formula & symmetry & method & theoretical Eg (direct) [eV] \\
\hline
rhombohedral BaSr2As2O8 & No. 166 & r²SCAN & 5.05 \\